Simulation summary

MFM capacitor at V = 0 (film: Pca21 Hf₀.₅Zr₀.₅O₂ (001), both electrodes: W (110)), 8 cation planes thick, ordered alloy, bcc W strained to fit the film, abrupt single-domain model, polarization counted from cubic fluorite, polarized from bottom to top, with one added O atom in the bottom electrode, one per 79 Å², neutral cell / r²SCAN+rVV10 (remark: not checked against measurements; the added atom left the layer that it was put in) / distance from the added O to the nearest W (after relaxation) 1.97 Å / distance from the added O to the nearest O (after relaxation) 2.42 Å